formula  space group  theory  result
La3Ni2Ga3  P-62m  r²SCAN  imaginary part of the dielectric constant due to interband transitions at 0.5 eV 64; imaginary part of the dielectric constant due to interband transitions at 0.75 eV 52; imaginary part of the dielectric constant due to interband transitions at 1 eV 52; imaginary part of the dielectric constant due to interband transitions at 1.25 eV 42; imaginary part of the dielectric constant due to interband transitions at 1.5 eV 32; imaginary part of the dielectric constant due to interband transitions at 2 eV 17
CeCoGe  P4/nmm  r²SCAN  imaginary part of the dielectric constant due to interband transitions at 3 eV 11; imaginary part of the dielectric constant due to interband transitions at 5 eV 9.2
Ca8Pd3Pt2  Cmmm  r²SCAN  imaginary part of the dielectric constant due to interband transitions at 3 eV 4.1; imaginary part of the dielectric constant due to interband transitions at 5 eV 3.9
Sc3Ni6In2  Im-3m  r²SCAN  imaginary part of the dielectric constant due to interband transitions at 0.5 eV 106; imaginary part of the dielectric constant due to interband transitions at 0.75 eV 49; imaginary part of the dielectric constant due to interband transitions at 1 eV 32; imaginary part of the dielectric constant due to interband transitions at 1.25 eV 33; imaginary part of the dielectric constant due to interband transitions at 1.5 eV 48; imaginary part of the dielectric constant due to interband transitions at 2 eV 22
Co2VSi  P4/mmm  r²SCAN  imaginary part of the dielectric constant due to interband transitions at 0.5 eV 24; imaginary part of the dielectric constant due to interband transitions at 0.75 eV 29; imaginary part of the dielectric constant due to interband transitions at 1 eV 35; imaginary part of the dielectric constant due to interband transitions at 1.25 eV 31; imaginary part of the dielectric constant due to interband transitions at 1.5 eV 27; imaginary part of the dielectric constant due to interband transitions at 2 eV 23
τ-boride Ti3Ni20B6  -  r²SCAN  imaginary part of the dielectric constant due to interband transitions at 0.5 eV 47; imaginary part of the dielectric constant due to interband transitions at 0.75 eV 62; imaginary part of the dielectric constant due to interband transitions at 1 eV 33; imaginary part of the dielectric constant due to interband transitions at 1.25 eV 35; imaginary part of the dielectric constant due to interband transitions at 1.5 eV 34; imaginary part of the dielectric constant due to interband transitions at 2 eV 30
CoGe2  C2/m  r²SCAN  imaginary part of the dielectric constant due to interband transitions at 3 eV 23; imaginary part of the dielectric constant due to interband transitions at 5 eV 15
Ca3MgAl8  R3m  r²SCAN  imaginary part of the dielectric constant due to interband transitions at 3 eV 13; imaginary part of the dielectric constant due to interband transitions at 5 eV 4.2